First-principles data

compound & space group & method & remark & enthalpy of mixing ΔH$_{mix}$ from the P$\bar{4}$3m end members Cu$_3$TaS$_4$ and Cu$_3$TaSe$_4$ [meV/atom] \\
\hline
Cu$_3$TaSe$_3$S & R3m & rSCAN & doubtful: it includes the strain energy of another functional's geometry & -2.595 \\
Cu$_3$TaSe$_2$S$_2$ & Cmm2 & PET-OMAD-S+D3(BJ) (machine-learned potential) & - & -4.640 \\